Simulation summary

Within SevenNet-l3i5 (machine-learned potential), Tl₂SrPb₂Se₄ [C2/m, no. 12] (remark: doubtful: it relaxed to a cell whose proportions differ from the given one's by over 8%) is found to have a formation energy of -0.75 eV per atom.
BaAuIn2Ge [I4mm] was studied in r²SCAN, where its resistivity times mean free path, ρλ (along c) equals 53.65 10⁻¹⁶ Ω m².
Within HISS, ZnMoF₆ [R-3, no. 148] is found to have a magnetic moment of 0.25 μB per atom.
Within r²SCAN, AgCuZnSiTe₄ [I-4, no. 82] is found to have a volume of 28.2 Å³ per atom.
InVO2 [R-3m] (+4.5% shear strain between [0001] and [1-100]) was studied in HSE, where its calculated band gap equals 0.00 eV.
Within SOGGA, ordered Hf₀.₅Ti₀.₅Ni₃ [Cmmm, no. 65] is found to have a volume of 11.8 Å³ per atom.
V₃Ni₂ [I4/mmm, no. 139] (ε_[001] = +2%, uniaxial) was studied in vdW-DF3-opt1, where its calculated band gap equals 0.00 eV.
tellurium disulfide [C2, no. 5] ((100)-plane biaxial strain: +3.6%) was studied in PBEsol on HSE06 bands + SOC, where its electron mobility at 300 K (mean over directions) equals 150.0 cm²/(V s), its electron mobility at 300 K (in the strained plane, on average) equals 167.2 cm²/(V s), its electron mobility at 300 K (normal to the strained plane) equals 115.7 cm²/(V s), its hole mobility at 300 K (mean over directions) equals 65.69 cm²/(V s), its hole mobility at 300 K (in the strained plane, on average) equals 82.98 cm²/(V s) and its hole mobility at 300 K (normal to the strained plane) equals 31.09 cm²/(V s).
Within PET-OMAD-S (machine-learned potential), Ga₄AlAs₃N₂ [C2, no. 5] (P = 8 GPa) (remark: without LO-TO splitting) is found to have a highest zone-center phonon of 654 cm⁻¹.
Within r²SCAN, TiPTe [Immm] is found to have a density of states within about 0.2 eV of the Fermi level of 0.113 states/eV per atom.
A15 V₃As was studied in HSE, where its formation energy equals -0.63 eV per atom.
Rb₂Na₂HgP₂ [R-3m, no. 166] was studied in GGA-PBEsol, where its volume equals 32.6 Å³ per atom.